Computed values

GGA-PBEsol run on rutile GeO2 in P42/mnm, (101) surface, 4.8 Å film finished: E_surf = 1.02 J/m2
GGA-PBEsol run on cubic SnBaO3 in Pm-3m, cubic, Au_{Ba} defect, 12.5% Au-doped finished: M_tot per cell = 1 μB, largest local spin magnetic moment μ_spin = 0.454 μB
GGA-PBE run on Ca3PCl3 perovskite, neutral V_{Ca} defect, 28-atom host supercell finished: average outward displacement of the defect's nearest neighbors = 0.105 Å, maximum atomic displacement in the host lattice = 0.113 Å
GGA-PBEsol run on ZrTi3S8 in Cm (remark: doubtful: the gap is so narrow that the bands may be crossed or inverted) finished: calculated band-gap energy = 0.14 eV
MACE-MPA-0 (machine-learned potential) run on hexagonal LaCl3, Se_{Cl} defect, 1 in every 18 substituted finished: substitution energy = 2.26 eV
r²SCAN run on (11-20)-oriented Al3In2As5 surface in R3m, rhombohedral, 8.3 Å slab finished: IP = 5.44 eV
GGA-PBEsol run on (0001)-oriented D019 Co3Nb surface, 6.2 Å slab (remark: doubtful: it includes the strain energy of another functional's geometry) finished: E_surf = 3.01 J/m2
PBEsol0 run on GaIn2P3 in P3m1, trigonal, neutral In_{Ga} defect (site 2 of 2), 36-atom host supercell finished: calculated widest gap in the density of states around E_F = 2.088 eV, calculated occupied-unoccupied gap = 2.088 eV
DFT-LDA run on (10-10)-oriented 1T-PdTe2 surface, 7.1 Å slab (remark: doubtful: it includes the strain energy of another functional's geometry) finished: E_surf = 0.62 J/m2
PBE+D3(BJ) run on ZrBr3 in P63/mcm, hexagonal, neutral V_{Zr} defect, 24-atom host supercell finished: average outward displacement of the defect's nearest neighbors = 0.017 Å, maximum atomic displacement in the host lattice = 0.406 Å
GGA-PBEsol run on Bi2Sb2Se3Te3, I_{Te} defect (site 2 of 3) in a sheet, 1 in every 6 substituted finished: substitution energy = -0.01 eV
GGA-PBEsol run on SiGe in R3m, rhombohedral, Ga_{Si} defect (next to 1 Ge and 3 Si), biaxially strained by +0.5% in the (0001) plane ({111} in cubic notation), substituted fraction 1/16 finished: calculated widest gap in the density of states around E_F = 0.252 eV, calculated occupied-unoccupied gap = 0.000 eV [measured: Si0.5Ge0.5 (alloy, amorphous): optical gap = 1.43 eV (film, hydrogenated a-Si,Ge:H, about 50 at.% Ge, magnetron sputtered, Tauc plot)]